Simulation summary

Crystal, Symmetry, Case, Theory, Result
monoclinic WTi3Y2O12, #14, -, r2SCAN meta-GGA, "clamped-ion dielectric permittivity ε(∞) 5.43; lowest optic-mode frequency ω_opt,min 71 cm^-1; wavenumber of the highest vibrational mode at the Brillouin zone center with TO–LO splitting 900 cm^-1"
rhombohedral Sr2NaAs, #166, -, HSE06 hybrid DFT, cell volume per atom 43 Å³ per atom
hexagonal BeKSb, #194, -, DFT (PBEsol), strongest IR peak position 503 cm^-1; integrated intensity of the strongest infrared band 636 km/mol per formula unit; total integrated infrared absorption intensity per unit volume 9.44 km/mol per Å³; fraction of the total IR intensity in the strongest line 83 %; highest zone-centre vibrational wavenumber excluding the longitudinal-optical (LO) shift 503 cm^-1
orthorhombic GaInS3, #36, -, a fit to the RPA's screening (on r²SCAN's bands), inverse screening length 1.26 Å⁻¹
RbNaPb2O3, R32, "temperature: 300, carriers: holes, doping: 19", AMSET in r²SCAN with spin-orbit coupling, "p-type carrier mobility at 300 K computed with AMSET 16 cm² V⁻¹ s⁻¹; Seebeck coefficient calculated with AMSET at 300 K and a hole concentration of 10¹⁹ cm⁻³ 274 μV K⁻¹; p-type PF_max (AMSET, 300 K) 5.2 μW/(cm K²)"
kesterite ZnAg2GeS4, -, -, r2SCAN meta-GGA, low-frequency dielectric constant 9
NaN3, C2/m, -, HSE06 hybrid DFT, calculated E_g 5.3 eV
monoclinic HfTl2S3, #11, -, HSE06 hybrid DFT, calculated minimum direct energy gap 1.82 eV